Calculated properties

Q: What does DFT (LDA) give for YNiCuZn (space group R3m)?
A: The electronic DOS in a window of about ±0.4 eV centered on the Fermi energy is 0.575 states/eV per atom.